Simulation summary

Q: What does PBEsol+DMFT at 600 K give for CrSeBr (#59) (double counting: following, kelvin: 600)?
A: The smaller of the magnetic-ion shares of the valence and conduction band edge states in DMFT, taken as 0 when no gap exists or a wide band sets it is 55 %.

Task: estimate the PBEsol+DMFT at 600 K with a fixed double counting result for FeIr5 (#123) (double counting: fixed, kelvin: 600).
Answer: smaller of the magnetic-ion shares of the valence and conduction band edge states in DMFT, taken as 0 when no gap exists or a wide band sets it 0.0 %

Q: What does PBEsol+DMFT at 600 K with a fixed double counting give for NiAs-type CrSe (double counting: fixed, kelvin: 600)?
A: The smaller of the magnetic-ion shares of the valence and conduction band edge states in DMFT, taken as 0 when no gap exists or a wide band sets it is 0.0 %.

Task: estimate the PBEsol+DMFT at 600 K result for HfCo2Si2 (#139) (kelvin: 600).
Answer: smaller of the magnetic-ion shares of the valence and conduction band edge states in DMFT, taken as 0 when no gap exists or a wide band sets it 0.0 %

Q: What does PBEsol+DMFT at 600 K with a fixed double counting give for VMnGe (Pnma) (double counting: fixed, kelvin: 600)?
A: The smaller of the magnetic-ion shares of the valence and conduction band edge states in DMFT, taken as 0 when no gap exists or a wide band sets it is 0.0 %.